## NbNiAl2 in P4/mmm, (110) surface, 10.1 Å film
DFT-r2SCAN results
specific surface energy: 1.91 J m-2

## Cd2SrK2O4 in C2/m, #12, (010) surface, 5.6 Å film
DFT (LDA) results
remark: doubtful: it includes the strain energy of another functional's geometry
specific surface energy: 0.74 J m-2

## CoMgK2H6 in P-3m1, #164, (11-20) surface, 8.6 Å film
DFT-HSE06 results
remark: doubtful: it includes the strain energy of another functional's geometry
specific surface energy: 0.17 J m-2

## ordered Sr0.375Ca0.625 in R-3m, #166, (11-20) surface, 10.0 Å film
DFT-HSE06 results
remark: doubtful: it includes the strain energy of another functional's geometry
specific surface energy: 0.47 J m-2

## Ni4CoFe5 in P4/mmm, #123, (110) surface, 3.5 Å film
DFT-r2SCAN results
specific surface energy: 2.48 J m-2

## In2Se in P63/mmc, #194, (0001) surface, 22.5 Å film
DFT-PBEsol results
specific surface energy: 0.29 J m-2

## MoV5 in C2/m, #12, (110) surface, 11.0 Å film
DFT-HSE06 results
remark: doubtful: it includes the strain energy of another functional's geometry
specific surface energy: 2.97 J m-2

## AuSr2N in R-3m, #166, (11-20) surface, 5.7 Å film
r2SCAN+SOC results
remark: doubtful: it includes the strain energy of another functional's geometry
specific surface energy: 0.84 J m-2

## Rh4Sc in I4/m, #87, (110) surface, 12.9 Å film
SCAN+rVV10 results
remark: doubtful: it includes the strain energy of another functional's geometry
specific surface energy: 2.99 J m-2

## LuVO4 in P2/c, (001) surface, 10.1 Å film
DFT-r2SCAN results
remark: doubtful: it includes the strain energy of another functional's geometry
specific surface energy: 0.56 J m-2

## MgRbSbBr6 in P312, #149, (11-20) surface, 7.1 Å film
DFT-r2SCAN results
specific surface energy: 0.11 J m-2

## Ru2SrO6 in P-31m, #162, (10-11) surface, 13.5 Å film
DFT-HSE06 results
remark: doubtful: it includes the strain energy of another functional's geometry
specific surface energy: 0.20 J m-2

## GdSi in Pnma, (010) surface, 7.7 Å film
DFT-PBEsol results
specific surface energy: 1.27 J m-2

## Al3InPAs3 in P3m1, #156, (11-20) surface, 10.1 Å film
CHGNet 0.3.0+D3(BJ) (machine-learned potential) results
specific surface energy: 0.55 J m-2

## AlPd3 in I4/mcm, #140, (101) surface, 8.9 Å film
DFT-HSE06 results
remark: doubtful: it includes the strain energy of another functional's geometry
specific surface energy: 1.42 J m-2

## MoNb in P4/nmm, #129, (100) surface, 9.0 Å film
r2SCAN+SOC results
specific surface energy: 2.66 J m-2